Calculated properties

compound; space group; case; method; energy of substitution [eV]
Al5As3GaSb3; P3m1; selenium on the arsenic site (Se_As) (next to 3 Al and 1 Ga), sublattice concentration 1/12; MACE-MPA-0 (machine-learned potential); -0.06